[transition-state theory on rev-vdW-DF2//r2SCAN+rVV10] α-cristobalite SiO2(101) with 4.9 single Si-OH groups per nm², reaction O-HfCl3* + iPrOH → O-HfCl2(OiPr)* + HCl (co-reactant's ligand exchange; following O-H* + HfCl4 → O-HfCl3* + HCl; the grafted Hf is bonded to one O and one OH of the surface), 1.63 nm² cell (remark: r2SCAN+rVV10 missed its lab check on barriers; the products lie above the transition state): log rate (base 10, s⁻¹ per free site) with the gas at 1 Torr as the initial state, at 200 °C = 2.8, log rate (base 10, s⁻¹ per free site) with the gas at 1 Torr as the initial state, at 300 °C = 2.4, log rate (base 10, s⁻¹ per free site) with the gas at 1 Torr as the initial state, at 400 °C = 2.1, log10 k_ads→TS (k in s⁻¹) at 100 °C = 2.5, log10 k_ads→TS (k in s⁻¹) at 200 °C = 4.7, log10 k_ads→TS (k in s⁻¹) at 300 °C = 6.2
[r2SCAN with a full core hole] a-In–Ga–Zn–O with cation ratio In:Ga:Zn = 5:1:3, O atom (neighbours Ga at 1.84 Å (which has 4 O), In at 2.19 Å (6 O), In at 2.28 Å (6 O), Zn at 2.35 Å (5 O); 2.68 Å from the defect) at an O vacancy (charge +2; the missing O was bonded to 2 In and 1 Zn; nearest metals Zn at 2.2 Å, In at 2.3 Å, In at 2.7 Å, Zn at 3.2 Å and In at 3.3 Å), 1 eV broadening, energy scale calibrated to ZnO's measured peak (remark: such values missed their lab check; a learned potential made the glass): O K-edge absorption onset at a cross section of 0.25 Mb = 532.03 eV, O K-edge XAS centroid (528–548 eV) = 538.02 eV, position of the 1st of 2 absorption peaks at the O K edge = 534.3 eV, O K-edge absorption peak energy (2nd of 2 peaks) = 539.1 eV
[PBEsol on r2SCAN+rVV10 geometries] a free-standing (111) film of 5 cation layers cut from polar orthorhombic (Pca21) Hf0.5Zr0.5O2, polar axis c, Hf and Zr in alternate planes, with 1 HF taken up on each face per 45 Å² cell (remark: not checked against measurements): energy of the parent bulk crystal relative to the bulk monoclinic (P21/c) phase = 55.2 meV per cation
[PBEsol ΔSCF on r2SCAN+rVV10 geometries] bare amorphous InGaZnO4, surface Zn atom (bonded to 3 O; 1.2 Å below the adsorbate-free surface's top heavy atom) beside intact adsorbed SiMe3(NHSiMe3), coverage 0.86 per nm² (remark: its lab check passed, but had no case like this; one small patch, and a learned potential made the glass; a bond of the surface opens): Zn 2p3/2 BE shift from the substrate signal = 0.31 eV
[r2SCAN + defect scattering theory] WSi2 in I4/mmm, interstitial P (remark: not checked against measurements; only the initial slope, as a whole at.% may add far less; may not be converged with the cell's size; a host atom left its site as it relaxed): orientationally averaged specific residual resistivity (dilute limit) = 84.2 μΩ cm per at.%, specific residual resistivity along the a axis (dilute limit) = 81.3 μΩ cm per at.%, out-of-plane (c-axis) residual resistivity per at.%, dilute limit = 89.9 μΩ cm per at.%
[B2GP-PLYP-D3(BJ)//ωB97X-D3(BJ)] the gas-phase dissociative electron attachment e⁻ + GeMe(NH2)3 → GeMe(NH2)2⁻ + NH2 (remark: not checked against measurements): minimum energy thermochemically required for the reaction at 0 K = 2.41 eV
[r2SCAN+rVV10] clean TiO2 anatase (101), etch step SF4(g) → F (on 1 Ti) + SF3 (on 1 O) (SF4 breaking its S-F bond), 1.16 nm² cell (remark: charges from the smooth valence density): total Bader charge of the gas-derived atoms in the adsorbed product state = -0.08 e
[HSE06] h-BN in P63/mmc, No. 194, Zn substitutional on B (remark: this charge state isn't settled): closest zinc–nitrogen distance, charge state +1 = 1.92 Å, Δr(Zn) from the lattice site, q = +1 = 1.25 Å, closest zinc–nitrogen distance, charge state 0 = 1.85 Å, Δr(Zn) from the lattice site, q = 0 = 1.15 Å, closest zinc–nitrogen distance, charge state -1 = 1.83 Å, Δr(Zn) from the lattice site, q = -1 = 1.09 Å